First-principles data

Task: estimate the a collision-limit estimate on ωB97M(2)//PBE0-D3(BJ) with Lindemann falloff result for the gas-phase reaction cyclo[C(CH2CH3)(SiCl3)CHCHCHCH] → EtCp + SiCl3 (remark: not checked against measurements).
Answer: log10 of the upper limit to the rate constant in s⁻¹ at 300 °C in 100 Pa of N2 -8.1

Q: What does a collision-limit estimate on CCSD(T)//PBE0-D3(BJ) with Lindemann falloff give for the gas-phase reaction AlH3(N(CH3)3) → AlH2(N(CH3)3) + H (remark: not checked against measurements)?
A: The log10 of the upper limit to the rate constant in s⁻¹ at 300 °C in 100 Pa of N2 is -16.5.

Q: What does a collision-limit estimate on ωB97M(2)//PBE0-D3(BJ) with Lindemann falloff give for the gas-phase reaction Ru(cymene)(chd) → Ru(chd) + cymene (chd: 1,3-cyclohexadiene, cymene: p-cymene) (remark: not checked against measurements; far from the other functionals)?
A: The log10 of the upper limit to the rate constant in s⁻¹ at 300 °C in 100 Pa of N2 is -13.0.

Q: What does a collision-limit estimate on r²SCAN-D4//PBE0-D3(BJ) with Lindemann falloff give for the gas-phase reaction CH3N(CH3)CH2CHCH2 → N(CH3)2 + CH2CHCH2 (remark: not checked against measurements)?
A: The log10 of the upper limit to the rate constant in s⁻¹ at 300 °C in 100 Pa of N2 is -0.7.

Q: What does a collision-limit estimate on PBE0-D3(BJ) with Lindemann falloff give for the gas-phase reaction CH3C(CH2)NC(CH3)NC(CH3)CH3 → CH3C(CH2)NCCH3 + CH3C(CH3)N (remark: not checked against measurements)?
A: The log10 of the upper limit to the rate constant in s⁻¹ at 300 °C in 100 Pa of N2 is -9.5.

Task: estimate the a collision-limit estimate on CCSD(T)//PBE0-D3(BJ) with Lindemann falloff result for the gas-phase reaction Ti(CH3)2Cp2 → Ti(CH3)2Cp + Cp (remark: not checked against measurements).
Answer: log10 of the upper limit to the rate constant in s⁻¹ at 300 °C in 100 Pa of N2 -8.9

Task: estimate the a collision-limit estimate on CCSD(T)//PBE0-D3(BJ) with Lindemann falloff result for the gas-phase reaction SiH3CH3 → SiH2CH3 + H (remark: not checked against measurements).
Answer: log10 of the upper limit to the rate constant in s⁻¹ at 300 °C in 100 Pa of N2 -18.1

Task: estimate the a collision-limit estimate on ωB97M(2)//PBE0-D3(BJ) with Lindemann falloff result for the gas-phase reaction Al(C2H5)2(acac) → Al(C2H5)2 + acac (acac: acetylacetonate) (remark: not checked against measurements).
Answer: log10 of the upper limit to the rate constant in s⁻¹ at 300 °C in 100 Pa of N2 -31.1